Simulation summary

With GFN1-xTB (tight binding), we obtain for ordered Sn0.25Si0.75C (space group Amm2, #38) (uniaxially strained by +3% along [001]) a volume of 11.8 A^3/atom.